Computed values

Q: What does PET-MAD-S 1.6 (machine-learned potential) give for ordered Mg0.2Zn0.8S (I-4, tetragonal)?
A: The cell volume per atom is 20.2 Å³/atom.

Q: What does DFT (PBEsol) give for N2 O1 Ti2 (I4/mmm, tetragonal)?
A: The cell volume per atom is 14.0 Å³/atom.